Calculated properties

| crystal | symmetry | theory | remark | result |
|---|---|---|---|---|
| tetragonal FeRhTeO6 | No. 102 | r2SCAN+U and HSE06 | signs depend on the cell's orientation | piezoelectric stress coefficient (e15) 0.34 C/m²; piezoelectric stress coefficient (e31) 0.34 C/m²; piezoelectric stress coefficient (e33) -0.51 C/m² |
| tetragonal LiBa4CuO4(CO3)2 | No. 121 | r2SCAN + spin-orbit coupling | The undoped crystal's own electrons and holes change the coefficient by 10 μV/K or more up to 10¹⁸ per cm³ at 900 K, and the second set's often at heavier doping and lower temperature too. Those values hang on the gap, and on giving electrons and holes the same relaxation time. r2SCAN usually makes a gap too narrow. HSE06 gives these bands a gap of 2.69 eV | undoped conductivity over relaxation time (900 K) 0.0014 ×10¹⁸ per Ω m s |
| trigonal SrV2F6 | No. 162 | r2SCAN+U | - | mean on site force constant (Sr) 125 N/m; mean on site force constant (V) 256 N/m; mean on site force constant (F) 104 N/m |
| monoclinic RbAuBr4 | No. 14 | r2SCAN+rVV10 | - | percent change of axes for 1 percent of volume (a) 0.22; percent change of axes for 1 percent of volume (b) 0.41; percent change of axes for 1 percent of volume (c) 0.29 |